First-principles data

We ran DFT-PBEsol on VTaNb [P3m1] and found that its lowest optical phonon at the zone centre (negative if imaginary) is 104.5 cm⁻¹, its resistivity from phonons at 300 K (in the basal plane) is 33.09 μΩ cm, its resistivity from phonons at 300 K (along c) is 29.54 μΩ cm, its electron-phonon coupling constant λ is 1.162 and its electrons' mean free path at 300 K is 1.914 nm.

We ran DFT-r2SCAN on FeSi-type RuSi (+3% strain along the [001] axis, no transverse cell relaxation) (remark: without LO-TO splitting) and found that its top optical phonon is 433 cm-1.